Calculated properties

At the SevenNet-0+D3(BJ) (machine-learned potential) level, Zr$_{2}$SeS (space group Pc, monoclinic) shows a bulk modulus of 142 GPa.
According to DFT-r2SCAN, a Mn dopant on a Mo site in Zn$_{4}$MoZr (space group F-43m, cubic) (1/4 substitution) has a lattice constant a of 7.124 Å, a mean distance from the doped site to its 16 nearest neighbours of 3.017 Å and a change in volume per atom of 0.842 %.
At the DFT (LDA) level, Cd3Al2GaAs3Se3 (space group Cm) shows a hole mass (harmonic mean over directions) of 0.127 m_e.
According to DFT-r2SCAN, neutral Al on the Si site in AlRhRuSi (space group F-43m, cubic) (32-atom supercell) has a mean outward shift of the defect site's first shell of neighbours of 0.038 Å and a largest shift of a host atom of 0.048 Å.
At the DFT-r2SCAN level, a neutral Cu vacancy in Sr3Cu2Sn7 (space group P2/m) (24-atom cell) shows a mean outward shift of the defect site's first shell of neighbours of -0.130 Å and a largest shift of a host atom of 0.286 Å.
According to DFT-HSE06, Cs4Mg2SnSi (space group Amm2) has an elastic Debye temperature of 114.7 K.
At the r2SCAN+rVV10 level, a neutral Lu vacancy (20-fold site) in LuFe4B (space group P6/mmm) (36-atom cell, from the pure elements) (remark: doubtful: it includes the strain energy of another functional's geometry) shows a formation energy of 5.39 eV.
According to DFT-PBEsol, SnAg$_{2}$Se$_{3}$ (space group Fdd2, orthorhombic) has a volume of 26.8 Å³ per atom.
According to HISS, K$_{5}$H$_{4}$F (space group Immm, orthorhombic) has a calculated band gap of 5.18 eV.
At the HSE12s level, the Rh$_{3}$V (311) surface (space group Pm-3m, cubic) (5.7-Å-thick slab) shows a calculated band gap of 0.00 eV.
At the DFT-r2SCAN level, Sn$_{4}$As$_{3}$S (space group Cmmm, orthorhombic) shows a lattice constant a of 8.122 Å, a lattice constant b of 11.58 Å and a lattice constant c of 4.055 Å.
According to DFT-HSE06, a Ge dopant on an As site in Al$_{3}$P$_{2}$As (space group P3m1, trigonal) (1/4 substitution) has a calculated gap between filled and empty levels of 0.000 eV.